Calculated properties

Task: estimate the PBE result for hexagonal Fe₂Ta (P6₃/mmc).
Answer: spin moment of Ta 0.11 μB and spin moment of Fe 1.52 μB

Q: What does PBE0 give for C15 TaV₂?
A: The spin moment of Ta is 0.00 μB and the spin moment of V is 0.00 μB.

Q: What does HSEsol give for Mn₂Ta Laves phase?
A: The spin moment of Ta is 0.11 μB and the spin moment of Mn is 3.73 μB.

Q: What does revPBE give for TaCl3 (C2/m) (remark: it relaxed far from the starting structure)?
A: The spin moment of Ta is 0.00 μB.